First-principles data

According to HSE06, NiGe2O5 in P-1 has a calculated minimum vertical gap between the valence and conduction bands of 3.70 eV and a volumetric mass density of 5.64 g/cm3. At the r²SCAN level, Sr<sub>3</sub>PtTe<sub>4</sub> in C2/m shows a heat of formation of -1.59 eV per atom. At the a learned potential, quasi-harmonic to first order, on a structure that the potential relaxed and DFT didn't level, Tc<sub>2</sub>ZnSi<sub>3</sub> in Amm2 shows an average linear thermal expansion coefficient at room temperature (machine-learning potential) of 7.3 ppm/°C, a mean linear thermal expansion coefficient from 300 to 1000 K predicted by a machine-learning potential of 8.1 ppm/°C, a MLIP-predicted mode-averaged Gruneisen parameter at room temperature of 1.71, a MLIP-predicted isochoric thermal pressure coefficient at room temperature of 4.72 MPa/K, a linear thermal expansion coefficient along the a axis at room temperature from a machine-learning potential of 6.4 ppm/°C and an α<sub>b</sub> (300 K, MLIP) of 6.7 ppm/°C. At the a learned potential, quasi-harmonic to first order, on a structure that the potential relaxed and DFT didn't level, LiFeAsO<sub>4</sub> (lithium iron arsenate) in C222<sub>1</sub> shows a thermal expansion coefficient along the c axis at room temperature from a machine-learned potential of 2.6 ppm/°C.